Simulation summary

r2SCAN+rVV10//rev-vdW-DF2 run on reaction Ru(Me-amd)2(CO)2* → Ru(CH3NC(CH3)NCH2)(Me-amd)(CO)2* + H* on Ru(0001) precovered with 5.0 H per nm², 1.59 nm² cell, Me-amd: N,N'-dimethylacetamidinate (remark: the same calculation in rev-vdW-DF2 missed its lab check on clean surfaces' barriers; the search may have missed a lower arrangement of the layer) finished: energy barrier for the surface reaction from the adsorbed initial state = 0.69 eV, E_TS relative to the gas-phase reactant = -3.58 eV, TS energy shift, covered minus clean surface, gas-referenced = 0.06 eV
HSE06 run on β-Si3N4 (space group P63/m), interstitial Si, charge +3, spin 1/2, about Cs symmetry, nucleus: Si with 4 N at 1.64 to 1.81 Å and 2 Si at 2.44 to 2.46 Å, part of the defect, 2.46 Å from the atom with the most spin (remark: the isotropic part lacks core polarization) finished: smallest-magnitude principal value of the ²⁹Si hyperfine tensor = -3.05 MHz, intermediate-magnitude principal value of the ²⁹Si hyperfine tensor = -3.62 MHz, largest-magnitude principal component of A(²⁹Si) = -3.89 MHz
RPBE run on B on the Si site at the (101) twin boundary in MnP-type NiSi, one solute atom per 1.01 nm² (remark: not checked against measurements; the fracture surfaces are metastable) finished: change in ideal work of separation per segregant atom, Rice-Wang thermodynamic model, segregant at its most favourable site on either fracture surface (negative if embrittling) = -0.56 eV
PBE0-D3(BJ)//ωB97X-D3(BJ) run on intermediate formed when Ti(CH3)Cl3 undergoes gas-phase ligand exchange with AlH3 to yield TiHCl3 and AlH2(CH3), singlet, with both the old and the new bonds (remark: not checked against measurements) finished: ΔH(298 K) relative to separated reactants = -54.5 kJ mol⁻¹
HSE06 (relaxed in HSE06) run on fluorine incorporated in place of oxygen in a low-density amorphous InGaZnO4 network (mass density 5.53 g/cm³), at an O site originally bonded to Ga at 1.86 Å, Zn at 1.94 Å, In at 2.32 Å, In at 2.40 Å, Fermi level at the conduction band minimum, against ½F2 and ½O2 (remark: a learned potential made the glass; not checked against measurements; one site in one model) finished: E_form, charge state +1 = -0.70 eV, E_form, charge state -1 = 0.25 eV
PBE0-D3(BJ)//ωB97X-D3(BJ) run on gaseous Ni(NH2)2, name: diamidonickel (remark: not checked against measurements) finished: ionisation energy (vertical) = 8.22 eV, electron affinity at the fixed neutral geometry = 1.02 eV
DD-RSH-CAM run on Ta3N5 (space group Cmcm), Cr on Ta's site, on the 8f site with 6 N neighbours at a mean 2.09 Å (remark: a charge may not be stable; this method missed its lab check on levels) finished: zero-phonon energy for electron capture at a centre of charge -1 = 1.70 eV, structural relaxation energy after a defect of charge -1 captures an electron = 0.79 eV, mean phonon energy ħω for electron capture at q = -1 = 76 meV, lower bound on the electron–phonon coupling strength (Huang–Rhys S) for electron capture at defect charge -1 = 10.4, classical energy barrier to non-radiative electron capture by the defect in charge state -1 = 0.26 eV, PL peak position for radiative electron capture by the -1 charge state = 0.91 eV
r2SCAN run on silver at a Σ7 (321)[-111] symmetrical tilt grain boundary in face-centered cubic copper, substituting for Cu, 4.18 solute atoms per nm² (remark: the solute changed the boundary's structure) finished: minimum Ag–Cu separation = 2.60 Å, Bader charge of the Ag solute = -0.05 e, normal expansion relative to the clean grain boundary = 0.16 Å
rev-vdW-DF2 run on Sc-terminated ScSi(010) with one Si atom 5.4 Å below the surface replaced by Al, axes c < a < b (remark: this method missed its lab check on pure metals; run without spin, though it may be magnetic) finished: E_f(Al_Si) with respect to solid Al and Si = 0.91 eV
r2SCAN run on In2O3 in the amorphous phase, O atom (bonded to 4 In at 2.12 to 2.25 Å), defect-free, quenched sample 1 (remark: such values missed their lab check; a learned potential made the glass) finished: ¹⁷O quadrupole coupling constant (C_Q) = -2.46 MHz, electric field gradient asymmetry parameter = 0.21
transition-state theory on HSE06-D3(BJ)//r2SCAN+rVV10 with a ωB97M-V cluster correction run on (2×1) Si0.5Ge0.5(100) with one hydrogen atom chemisorbed on each atom of the surface dimers, etch step (*Ge)2(*GeH)Si(OH) + H2O(g) → (*Ge)(*GeH)Si(OH)2 + *GeH (H2O breaking the Si-Ge back bond), at the Si that starts bonded to O at 1.66, Ge at 2.39, Ge at 2.39 and Ge at 2.46 Å, whose 2.39 Å bond breaks, 1.22 nm² cell (remark: r2SCAN+rVV10 missed its lab check on barriers; one random arrangement of the alloy) finished: log10 of the elementary-step rate per free surface site in s⁻¹ from the gas at p = 1 Torr and T = 25 °C = -15.0, log10 of the elementary-step rate per free surface site in s⁻¹ from the gas at p = 1 Torr and T = 250 °C = -7.6, log10 of the elementary-step rate per free surface site in s⁻¹ from the gas at p = 1 Torr and T = 600 °C = -3.6, common logarithm of the rate coefficient in s⁻¹ for crossing the barrier from the adsorbed state at 25 °C = -12.3, common logarithm of the rate coefficient in s⁻¹ for crossing the barrier from the adsorbed state at 250 °C = -2.0, common logarithm of the rate coefficient in s⁻¹ for crossing the barrier from the adsorbed state at 600 °C = 3.4
ωB97M-V//r2SCAN+rVV10 run on dimer-reconstructed Si(100)-(2×1) surface with each dimer atom capped by one H, etch step (*Si)2(*SiH)SiH + H2O(g) + H2O(g) → (*Si)(*SiH)SiH(OH) + *SiH + H2O(g) (H2O breaking the Si-Si back bond, with a second H2O as the proton's relay), 1.18 nm² cell (remark: r2SCAN+rVV10 missed its lab check on barriers) finished: forward activation barrier starting from the adsorbed reactant = 1.91 eV, transition-state energy relative to the separated reactants = 1.23 eV, reverse barrier from the adsorbed products = 1.76 eV, max_(i<j) (E_j − E_i) along the reaction path, including desorption = 1.91 eV
r2SCAN run on wurtzite-type AlN with zinc substituted on 33.3% and vanadium on 16.7% of the cation sites, stress-free, one quasi-random Al24Zn16V8N48 cell, lowest unconstrained path found for polarization reversal in 48 formula units (remark: not checked against measurements) finished: ferroelectric switching energy barrier = 45.4 meV per formula unit
HSE06 run on zinc blende AsGa (space group F-43m, no. 216), vacant arsenic site, charge +2, spin 1/2, about C3v symmetry, nucleus: As with 4 Ga at 2.45 to 2.46 Å, 6.02 Å from the atom with the most spin, mean of 3 alike (remark: this charge is never the stable one; rough, as it's sensitive to the k-mesh) finished: arsenic-75 quadrupolar coupling constant C_Q = 13.3 MHz, asymmetry parameter η = 0.07
PBEsol on HSE06 geometries run on β-CSi, carbon divacancy, 3C polytype, charge +1, spin 1/2, about Cs symmetry, nucleus: Si with 4 C at 1.88 to 1.89 Å, 3.05 Å from the atom with the most spin, mean of 2 alike (remark: the isotropic part lacks core polarization) finished: isotropic part of the ²⁹Si hyperfine tensor = -13.2 MHz, ²⁹Si anisotropic HFCC A_aniso (A∥ = A_iso + 2A_aniso) = -1.98 MHz
optB88-vdW//rev-vdW-DF2 run on CH3CNHCH3 on Ir(111) (remark: the same calculation in rev-vdW-DF2 missed its lab check) finished: E_form (ref. CH4(g), NH3(g), H2(g)) = 1.32 eV
ωB97M-V//r2SCAN+rVV10 run on a-HfO2 with an OH site density of 6.7 sites/nm², reaction [C6H5N]H* + Hf(NMe2)4 → [C6H5N]Hf(NMe2)3* + HNMe2 (Hf(NMe2)4 = tetrakis(dimethylamido)hafnium) at a full inhibitor layer of aniline (bound by aniline + OH* → C6H6N* + H2O; 4.2 per nm²), less one molecule per cell,, 1.19 nm² cell (remark: not checked against measurements; one patch of a glass that a learned potential made) finished: transition-state energy relative to the separated reactants = 0.40 eV, E_TS − E_IS, with the adsorbed state as initial state (IS) = 1.50 eV, energy change of reaction from isolated reactants to adsorbed products = -0.31 eV, reaction energy between isolated reactants and isolated products = -0.30 eV
HSE06 on r2SCAN geometries run on an extra Ir atom in amorphous Al2O3, charge +3, Fermi level at mid-gap, mean over cells' lowest sites (remark: not checked against measurements; a learned potential made the glass; the glass settled further in some cells) finished: E_sol (ref. free Ir atom) = -1.49 eV
RPBE//r2SCAN+rVV10 run on hydroxylated α-quartz SiO2(0001) (9.7 geminal silanols/nm²), etch step (*O)Si(OH)3 + H2O(g) → *OH + Si(OH)4(g) (H2O breaking the last Si-O back bond; once the site has reacted with 1 H2O), 1.44 nm² cell (remark: not checked against measurements) finished: E_ads of the reactant (negative if bound) = -0.29 eV, ΔE_rxn with reactants and products at infinite separation = 0.12 eV, overall reaction energy at the best site identified (reactants and products both separated) = -0.14 eV, ΔE_rxn from isolated reactants to adsorbed products (before desorption) = -0.26 eV
r2SCAN+rVV10 run on initially adsorbate-free β-Ga2O3(010) surface in a rearranged configuration, at an adsorbed HF loading of 10.2/nm², 1.37 nm² cell (remark: a rebuilt layer, which a real surface needn't reach) finished: ⟨q_Bader⟩, added F, CN_Ga = 2 = -0.75 e, mean F-Ga bond length for added fluorine bonded to 2 Ga = 1.929 Å
LDA on r2SCAN+rVV10 geometries run on freestanding (001)-oriented HfO2 thin film 6 cation layers thick, cut from the ferroelectric orthorhombic Pca2_1 phase, polar axis c, 1×2 cell, with 2 × (OH⁻ added on the positive face and H⁺ added on the negative face), doped with 1 Ca for Hf and 1 O vacancy per 52 Å² cell, dopants in the outermost cation layer at the polarization's positive face (remark: not checked against measurements; sensitive to the arrangement of H) finished: change in the vacuum level difference across the slab relative to the undoped slab (positively polarised face minus negatively polarised face) = 0.75 eV
rev-vdW-DF2 run on H loss from cyclo[CH2CH2CH2CH2CH2CH2]* to the surface, giving cyclo[CH2CH2CH2CH2CH2CH]* + H*, on N/Ti-terminated TiN(100) finished: breaking C-H bond distance at the TS = 1.71 Å, imaginary frequency of the transition state (magnitude, rigid slab) = 246 cm^-1, net atomic Bader charges summed over the adsorbate in the transition state = -0.16 e, ZPE correction to E_a,fwd = -0.15 eV
LDA run on polar orthorhombic (Pca21) ZrO2 with Gd on 6.25% of the cation sites and compensating vacancies on 1.56% of the O sites, stress-free, one quasi-random Zr30Gd2O63 cell, single domain, axis 1 the long one and 3 along the polarization as counted from fluorite (remark: not checked against measurements) finished: e33 = -1.26 C/m2, e31 = 0.38 C/m2, e32 = -1.55 C/m2, e15 = 0.08 C/m2, e24 = 0.95 C/m2
scalar-relativistic Hartree-Fock run on an isolated pair of neutral Ca and Ba atoms, lowest electronic state found, head-on collision, by centre-of-mass energy (remark: not checked against measurements) finished: distance of closest approach r_0 at E = 1 eV = 3.089 Å, distance of closest approach r_0 at E = 3 eV = 2.491 Å, distance of closest approach r_0 at E = 10 eV = 1.989 Å, distance of closest approach r_0 at E = 30 eV = 1.592 Å, distance of closest approach r_0 at E = 100 eV = 1.192 Å, distance of closest approach r_0 at E = 300 eV = 0.889 Å